Calculated properties

compound & system & functional & remark & result \\
\hline
the gas-phase oxidative addition RuH2(PF3)3 + SiH2Cl2 → RuH3(SiHCl2)(PF3)3 & - & PW6B95-D3(BJ) on a saddle from the learned potential OrbMol-v2 & not checked against measurements; DFT didn't confirm this saddle & transition-state electronic energy relative to the separated reactants (singlet path, step 2 of 2) -105.2 kJ/mol \\
homogeneous gas-phase protolytic reaction between PtF₆ and CH₃SH producing Pt(CH₃S)F₅ and HF & - & PBE0-D3(BJ) on a saddle from the learned potential OrbMol-v2 & not checked against measurements; DFT didn't confirm this saddle; strong spin-orbit coupling is left out & transition-state electronic energy relative to the separated reactants (triplet path, step 1 of 2) -177.2 kJ/mol \\
reaction PtF₆(g) + SiH₃N(CH₃)₂(g) → Pt(N(CH₃)₂)F₅(g) + SiH₃F(g) (ligand exchange) & - & ωB97M-V on a saddle from the learned potential OrbMol-v2 & not checked against measurements; DFT didn't confirm this saddle; strong spin-orbit coupling is left out & transition-state electronic energy relative to the separated reactants (triplet path, step 1 of 2) -201.7 kJ/mol \\
oxidative addition reaction Ru(C₆H₆) + GeH₄ → RuH(C₆H₆)(GeH₃) in the gas phase & - & PBE0-D3(BJ) on a saddle from the learned potential OrbMol-v2 & not checked against measurements; DFT didn't confirm this saddle & transition-state electronic energy relative to the separated reactants (singlet path) 29.8 kJ/mol \\
the gas-phase oxidative addition Ru(PhEt) + HF → RuH(PhEt)F & PhEt: ethylbenzene & r2SCAN-D4 on a saddle from the learned potential OrbMol-v2 & not checked against measurements; DFT didn't confirm this saddle & transition-state electronic energy relative to the separated reactants (singlet path) 16.8 kJ/mol \\
the gas-phase reaction Si(CH3)2(N(CH3)2)2 + Si(OH)3(Si(OH)3) → Si(CH3)2(N(CH3)2)(Si(OH)3) + Si(OH)3(N(CH3)2) & second reactant: a molecular model of an oxygen vacancy, which is an Si-Si bond; surface modeled: silica & r2SCAN-D4 on a saddle from the learned potential OrbMol-v2 & not checked against measurements; DFT didn't confirm this saddle & transition-state electronic energy relative to the separated reactants (singlet path) 126.6 kJ/mol \\
gas-phase reaction CoCp(CO) + Si(OH)3(Si(OH)3) → Co(Si(OH)3)2Cp(CO) & second reactant: a molecular model of an oxygen vacancy, which is an Si-Si bond; surface modeled: silica & r2SCAN-D4 on a saddle from the learned potential OrbMol-v2 & not checked against measurements; DFT didn't confirm this saddle & transition-state electronic energy relative to the separated reactants (triplet path, step 2 of 2) -42.9 kJ/mol \\